Calculated properties

| compound | symmetry | system | method | remark | mean outward relaxation of the nearest neighbours around the defect [Å] | largest host-atom relaxation distance [Å] |
|---|---|---|---|---|---|---|
| InGaAl4As6 | P3m1 | neutral Ga vacancy, 48-atom cell | r2SCAN | - | -0.046 | 0.074 |
| Ag5Se | P-62m | neutral Se vacancy, 36-atom cell | r2SCAN | - | -0.077 | 0.105 |
| Ga2SeS | R3m | neutral Ga-on-S antisite, 28-atom cell | r2SCAN+D3(BJ) | - | 0.143 | 0.199 |
| Mg<sub>2</sub>ScCu<sub>9</sub> | #12 | neutral Cu on the Mg site, 36-atom cell | r2SCAN | - | -0.034 | 0.214 |
| Mg<sub>4</sub>Au<sub>2</sub>Zn | #166 | neutral Au on the Mg site (11-fold site), 28-atom cell | r2SCAN | - | -0.045 | 0.177 |
| Pt<sub>3</sub>TeS<sub>2</sub>Se<sub>3</sub> | #156 | neutral Pt vacancy (next to 3 Se and 3 Te), 36-atom cell | r2SCAN+D3(BJ) | - | -0.024 | 0.760 |
| Ti3Ta2Ge3 | P63/mcm | neutral Ge vacancy, 32-atom cell | r2SCAN | - | -0.056 | 0.272 |
| Zr<sub>3</sub>Nb<sub>2</sub>MoN<sub>6</sub> | #187 | neutral N vacancy (site 2 of 3), 48-atom cell | r2SCAN | - | 0.008 | 0.047 |
| In<sub>6</sub>NP<sub>3</sub>As<sub>2</sub> | #8 | neutral N on the P site (site 2 of 3), 36-atom cell | r2SCAN | - | -0.297 | 0.319 |
| Co6Hf2ZrSi6 | C2/m | neutral Zr-on-Hf antisite, 30-atom cell | r2SCAN | - | 0.004 | 0.010 |
| Cd<sub>2</sub>HgZnS<sub>4</sub> | #82 | neutral Hg vacancy, 32-atom cell | r2SCAN | - | -0.087 | 0.112 |
| YAlSi<sub>2</sub> | #164 | neutral Si vacancy (3-fold site), 32-atom cell | r2SCAN | - | -0.101 | 0.101 |
| In5AlAs6 | R3 | neutral As vacancy (site 3 of 4), 48-atom cell | r2SCAN | - | -0.222 | 0.457 |
| La<sub>2</sub>MnPt<sub>3</sub>As<sub>4</sub> | #115 | neutral As vacancy (site 3 of 3), 30-atom cell | r2SCAN | not the ground state | -0.600 | 1.739 |
| Pt<sub>3</sub>S<sub>2</sub>Se<sub>2</sub>Te<sub>2</sub> | #8 | neutral Se vacancy (site 2 of 2), 36-atom cell | r2SCAN+D3(BJ) | - | 0.003 | 0.073 |
| PdCu4Sb | F-43m | neutral Cu vacancy, 24-atom cell | r2SCAN | - | -0.102 | 0.178 |
| Na<sub>3</sub>MoCl<sub>6</sub> | #163 | neutral Cl vacancy, 40-atom cell | r2SCAN | - | -0.103 | 0.240 |
| Ga<sub>3</sub>Al<sub>4</sub>As<sub>6</sub>Sb | #44 | neutral Ga on the Al site (site 1 of 4), 28-atom cell | r2SCAN | - | 0.004 | 0.004 |
| W6PtNi | P4/mmm | neutral Pt-on-W antisite (next to 4 Ni and 8 W), 32-atom cell | r2SCAN | - | -0.026 | 0.064 |
| KAl<sub>2</sub>NbO<sub>6</sub> | #15 | neutral O vacancy (site 2 of 3), 40-atom cell | r2SCAN | - | -0.033 | 0.239 |
| Mg<sub>3</sub>Ga<sub>13</sub> | #38 | neutral Mg vacancy (next to 10 Ga and 2 Mg), 32-atom cell | r2SCAN | - | -0.139 | 0.657 |
| MgRh<sub>4</sub>In<sub>3</sub> | #139 | neutral In on the Mg site, 32-atom cell | r2SCAN | - | 0.000 | 0.050 |
| Mn<sub>4</sub>FeGe<sub>3</sub> | #162 | neutral Ge vacancy, 32-atom cell | r2SCAN | - | -0.039 | 0.088 |
| Hf<sub>4</sub>ZnAlN<sub>2</sub> | #187 | neutral N vacancy, 32-atom cell | r2SCAN | - | 0.041 | 0.044 |